Simulation summary

* Zn4SSe2Te (P3m1): revPBE hole conductivity effective mass (directional harmonic mean) 0.288 m₀
* BaLa2FeO5 (P4/mbm): PBE+U highest spin magnetic moment among all atomic sites 3.690 Bohr magnetons